First-principles data

Q: What does PET-OMat-S (machine-learned potential) give for the neutral Hf vacancy (VHf) (site 2 of 3) in C7 Hf6 Nb1 [R-3m] (42-atom cell, μi = μi(pure element))?
A: The formation energy is 8.9 eV.

Q: What does hybrid DFT (HSE06) give for a neutral Ti-on-W antisite (TiW) (next to 4 Ta, 3 Ti and 1 W) in Ta1 Ti1 W2 [P-3m1] (36-atom cell, μi = μi(pure element)) (remark: doubtful: it includes the strain energy of another functional's geometry)?
A: The formation energy is 0.2 eV.

Q: What does DFT (PBEsol) give for a neutral Ca vacancy in Ba5Ca [Amm2] (36-atom cell, Ca-rich)?
A: The formation energy is 1.0 eV.

Task: estimate the DFT (r2SCAN) result for a neutral Pd vacancy in BaPdSb2 [P21/m] (32-atom cell, from the pure elements).
Answer: formation energy 1.4 eV

Q: What does PET-OMat-S+D3(BJ) (machine-learned potential) give for the neutral As vacancy (VAs) (site 3 of 3) in Al4 As3 In1 P2 [Cm] (30-atom cell, μi = μi(pure element))?
A: The formation energy is 3.8 eV.

Q: What does hybrid DFT (HSE06) give for the neutral Si vacancy (VSi) (site 1 of 3) in C1 Si9 [I-4] (Si-rich case, periodic cell with 30 atoms) (remark: doubtful: it includes the strain energy of another functional's geometry)?
A: The formation energy is 3.7 eV.

Q: What does DFT (PBEsol) give for a neutral Ti vacancy in a sheet of ZrTi2SnSe8 (24-atom cell, from the pure elements) (remark: doubtful: this method may have relaxed the cell to another structure than the given one)?
A: The formation energy is 5.1 eV.

Q: What does r2SCAN+D3(BJ)-ATM give for a neutral Ta-on-Al antisite (TaAl) in Al1 B8 Ta3 [P6/mmm] (48-atom cell, μi = μi(pure element))?
A: The formation energy is -1.6 eV.